DFT results

Calculations on Re3B (Cmcm, No. 63) (-0.75% biaxial strain in the (001) plane) with r2SCAN yield a maximum distance from Re to its first-shell neighbors of 2.233 Å and an out-of-plane strain ε⊥ for the (001) orientation of 0.817 %.
Calculations on Re4KRbAs4 (C2/m, No. 12) (+0.5% biaxial strain in the (010) plane) with LDA yield a maximum distance from Re to its first-shell neighbors of 2.826 Å.
Calculations on ReMo3S8 (Imm2, No. 44) (at 1 GPa) with PBE+D3(BJ) yield a maximum distance from Re to its first-shell neighbors of 2.401 Å and a relative change in volume ΔV/V0 of -1.856 %.
With PBEsol, we obtain for Co5Re3 (Pmm2, No. 25) a maximum distance from Re to its first-shell neighbors of 2.777 Å.
Calculations on ReMoTe4 (C2/m, No. 12) (-1.2% uniaxial strain along [010]) with rev-vdW-DF2 yield a maximum distance from Re to its first-shell neighbors of 2.994 Å and a mean transverse strain ε_trans of 0.550 %.
Calculations on ReZnS4 (P2/m, No. 10) (at 3 GPa) with PBEsol yield a maximum distance from Re to its first-shell neighbors of 2.350 Å and a relative change in volume ΔV/V0 of -2.396 %.
With PBEsol, we obtain for ReW3 (Immm, No. 71) (+1.5% uniaxial strain along [001]) a maximum distance from Re to its first-shell neighbors of 2.762 Å and a mean transverse strain ε_trans of -0.425 %.